Simulation summary

Bi$_2$Ir (P2$_1$/c), (010) facet, 6.8 Å film | PBEsol | mean distance to the nearest neighbour: 2.666 Å | distance between the film's outermost nuclei: 5.373 Å | shortest distance between two atoms: 2.639 Å
zinc-blende gallium nitride(110) surface (F$\bar{4}$3m), film thickness 4.8 Å | PBEsol | mean distance to the nearest neighbour: 1.872 Å | distance between the film's outermost nuclei: 3.273 Å | shortest distance between two atoms: 1.842 Å
iridium oxide(100) surface (P4$_2$/mnm), film thickness 11.2 Å | PBEsol | mean distance to the nearest neighbour: 1.946 Å | distance between the film's outermost nuclei: 10.86 Å | shortest distance between two atoms: 1.934 Å
CdHgSTe (R3m), (11-20) surface, 8.7 Å film | PBEsol | mean distance to the nearest neighbour: 2.551 Å | distance between the film's outermost nuclei: 7.481 Å | shortest distance between two atoms: 2.469 Å
hieratite (potassium fluorosilicate), (110) surface plane, film thickness 11.5 Å | PBEsol | mean distance to the nearest neighbour: 1.939 Å | distance between the film's outermost nuclei: 10.77 Å | shortest distance between two atoms: 1.685 Å
IrPt$_4$(001) surface (I4/m), film thickness 7.9 Å | PBE | mean distance to the nearest neighbour: 2.710 Å | distance between the film's outermost nuclei: 5.830 Å | shortest distance between two atoms: 2.683 Å
MgHg2S2Se (P3m1), (11-20) surface, 4.2 Å film | PBEsol | mean distance to the nearest neighbour: 2.388 Å | distance between the film's outermost nuclei: 2.868 Å | shortest distance between two atoms: 2.347 Å
cubic zirconium nitride(110) surface, film thickness 8.0 Å | PBEsol | mean distance to the nearest neighbour: 2.177 Å | distance between the film's outermost nuclei: 6.269 Å | shortest distance between two atoms: 2.147 Å
CuC$_2$N$_2$S$_2$ (P$\bar{1}$), free-standing 2D crystal, 2-layer | PBE+D3(BJ) (remark: not the ground state) | mean distance to the nearest neighbour: 1.406 Å | height between the outermost atoms: 9.416 Å | mean spacing of the layers: 5.957 Å
FeCoB(110) surface (Fmmm), film thickness 3.6 Å | PBEsol | mean distance to the nearest neighbour: 1.959 Å | distance between the film's outermost nuclei: 2.452 Å | shortest distance between two atoms: 1.829 Å
BiSbSeTe$_2$ (R3m), free-standing 2D crystal, 2-layer | rev-vdW-DF2 | mean distance to the nearest neighbour: 3.032 Å | height between the outermost atoms: 17.24 Å | mean spacing of the layers: 10.06 Å
AlB2-type CaGa2 (P6/mmm), (11-20) surface, 6.5 Å film | PBE | mean distance to the nearest neighbour: 2.790 Å | distance between the film's outermost nuclei: 4.609 Å | shortest distance between two atoms: 2.530 Å
W$_2$GeSi(11$\bar{2}$0) surface (P$\bar{6}$m2), film thickness 9.4 Å | PBEsol | mean distance to the nearest neighbour: 2.497 Å | distance between the film's outermost nuclei: 8.468 Å | shortest distance between two atoms: 2.397 Å
FeGaCl$_6$ (R3), free-standing 2D crystal, 2-layer | rev-vdW-DF2 (remark: doubtful: the run may have ended in a false, metastable or unconverged electronic or spin state) | mean distance to the nearest neighbour: 2.279 Å | height between the outermost atoms: 8.343 Å | mean spacing of the layers: 5.708 Å
HfZr$_2$Ti$_2$N$_5$(110) surface (I4/mmm), film thickness 8.9 Å | PBE | mean distance to the nearest neighbour: 2.129 Å | distance between the film's outermost nuclei: 6.896 Å | shortest distance between two atoms: 2.006 Å
L10 CoPt(110) surface (P4/mmm), film thickness 3.8 Å | PBEsol | mean distance to the nearest neighbour: 2.463 Å | distance between the film's outermost nuclei: 1.870 Å | shortest distance between two atoms: 2.428 Å